Computed values

r²SCAN ΔSCF on r²SCAN+rVV10 geometries gives a surface Ru atom (bonded to H, 6 Al and 4 Ru; level with the adsorbate-free surface's top heavy atom) beside intact adsorbed Ru(EtCp)2 on bare RuAl(110) (coverage 1.00 per nm²) (remark: its lab check passed, but had no case like this; partly dissociated, with a bond stretched by over 18%; at best metastable, as a reacted form is lower) a Ru 3d5/2 BE shift from the substrate signal of -0.05 eV, an initial-state contribution to the Ru 3d5/2 core-level shift relative to the substrate peak of 0.00 eV and a final-state term of ΔEB(Ru 3d5/2) relative to the substrate peak of -0.05 eV.